Simulation summary

Q: What does PBE0-D3(BJ)/SMD//B3LYP-D4 give for the Ga-As hydrolysis step in acidic wet etching of GaAs (modeled by the Ga(OH)2(H2O)-AsH2 cluster) with aqueous H3O⁺ (1 further explicit water, etchant at 1 mol/L, hydrolysis) (remark: this method missed its lab check; the vibrations don't confirm a saddle; includes the metal's uptake of water; the metal may hold too few waters; with so few waters the separated reactants lie too high, so the etchant seems too reactive)?
A: The Gibbs energy of the second transition state relative to the separated reactants (Ga-As breaks, 25 °C) is 14.4 kJ/mol.

Task: estimate the LAK on r²SCAN geometries result for P63mc 4H-SiC with 2.08% Ge occupancy of the Si sublattice (1.0×10²¹ cm⁻³) (r2SCAN cell dimensions of the dopant-free crystal, periodic neutral dopants, h site 4-fold coordinated by C, local point group 3m, spin-orbit effects excluded) (remark: not checked against measurements; another form is close in energy, and other methods may prefer it).
Answer: shift of the valence band edge on doping (aligned at the host's cores) 0.006 eV, spectral weight kept by the valence band edge 99 %, share of the valence band edge on Ge 0.8 %, shift of the conduction band edge on doping (aligned at the host's cores) 0.017 eV, spectral weight kept by the conduction band edge 99 % and share of the conduction band edge on Ge 1.2 %

Task: estimate the HSE06 on r²SCAN geometries result for a Ga atom (neighbours O at 1.83, 1.91, 1.99, 2.02 and 2.11 Å; nearest metal Ga at 2.98 Å; 2.09 Å from the defect) at an O vacancy (charge +1; the missing O was bonded to 1 In and 3 Ga; nearest metals In at 2.0 Å, Ga at 2.1 Å, Ga at 2.2 Å, Ga at 2.4 Å and Ga at 3.1 Å) in non-crystalline In-Ga oxide of metal composition In:Ga = 1:2 (remark: a learned potential made the glass; this form is never the stable one in HSE06).
Answer: net s spin on the atom (in its PAW sphere) 0.010 electrons, net p spin on the atom (in its PAW sphere) 0.009 electrons and net d spin on the atom (in its PAW sphere) 0.002 electrons

Q: What does r²SCAN + T-matrix and Boltzmann transport give for a Na_Ga center in zinc-blende gallium arsenide (F-43m, cubic) (q = -2, without phonon-carrier scattering) (remark: this method missed its lab check on dopants that give free carriers; the defect's scattering is probably a little low)?
A: The lattice thermal conductivity at 300 K (1e17 defects/cm³) is 42.4 W/(m K), the lattice thermal conductivity at 300 K (1e18 defects/cm³) is 41.0 W/(m K), the lattice thermal conductivity at 300 K (1e19 defects/cm³) is 34.0 W/(m K), the lattice thermal conductivity at 300 K (1e20 defects/cm³) is 19.5 W/(m K) and the lattice thermal conductivity at 300 K (1e21 defects/cm³) is 7.05 W/(m K).